Within hybrid DFT (HSE06), CuAgGa2Br8 [C2] (6 GPa) is found to have a calculated band gap of 3.45 eV. Ru3Co2Al5 [P4/mmm] was studied in HISS, where its calculated band gap equals 0.00 eV.